r²SCAN gives Ba3Zr2O6 [#139] a net moment of 0.00 μB per atom.
r²SCAN gives the (110) face of TlCu2O2 [#74] an adsorption energy of H by r2SCAN of -0.899 eV.
spin-polarised G0W0 from HSE06 (with r2SCAN+U's spin-orbit coupling added) gives Mg2MnWO6 [#146] (start: HSE06) a band gap by G0W0 from HSE06 with spin-orbit coupling of 3.80 eV, a splitting of the conduction edge between the spins by G0W0 from HSE06 with spin-orbit coupling of 0.00 eV and a margin from the conduction edge up to the lowest empty d level by G0W0 from HSE06 with spin-orbit coupling of 0.00 eV.
the study of a defect (r2SCAN, against HSE06's band edges, with one trapped carrier's self-interaction removed) gives a Li_Mg center in Mg4Nb2O9 [#165] a defect's formation energy in mid-gap, under the growth that favours it of 0.38 eV.
G0W0 from r2SCAN predicts that Zn2Ti3O8 [#212] has a calculated excess of the least direct gap over the band gap by G0W0, before the exciton of 0.04 eV.
r²SCAN gives 10H-ZnS [#186] a density of 4.13 g/cm³, an energy above competing phases of -600 meV/atom and a cohesive energy of 3.18 eV/atom. Experiment gives ZnS (wurtzite, P63mc) a density of 4088 kg/m³ (298 K). Experiment gives ZnS (zinc blende, F-43m) a cohesive energy of 609 kJ/mol.
r²SCAN gives the (001) face of Zr8C2N3 [#12] a surface energy of 2.21 J/m².
r2SCAN+rVV10 predicts that K2TeS3 [#147] has a hole mass in the lightest direction of 1.60 mₑ, a hole mass in the heaviest direction of 2.51 mₑ, a distance from the holes' edge to the other spin's of 0.00 eV and a holes' distance to the next band at their edge of 0.37 eV.
r2SCAN+rVV10 predicts that Nb2GaC MAX phase has a calculated band gap of 0.00 eV.
G0W0 from r2SCAN (with r2SCAN's spin-orbit coupling added) gives SrCaSn [Pnma] a calculated least direct gap by G0W0 with spin-orbit coupling of 0.80 eV and a calculated excess of the least direct gap over the band gap by G0W0 with spin-orbit coupling of 0.00 eV.
r²SCAN predicts that the (130) face of ThHf4N6 [#63] has a surface energy of 1.51 J/m².
r²SCAN gives the (011) surface of Zr4AlC2 [Cmcm] a surface energy of 2.05 J/m².